First-principles data

GFN1-xTB (tight binding) gives ordered AlP₀.₇₅As₀.₂₅ in P-4m2 (+2% (001) biaxial strain, out-of-plane dimension fixed) a softest optical mode frequency at q = 0 (negative if unstable) of 80.40 cm^-1.
HISS gives YAu2In in I4/mmm a mean density of states in a window of roughly ±0.4 eV centred on EF of 0.327 states/eV per atom and a highest zone-center phonon frequency of the computed cell of 170.3 cm^-1.